BaCo2F8Ni [P-1, No. 2] was studied in HSE, where its calculated band-gap energy equals 4.84 eV.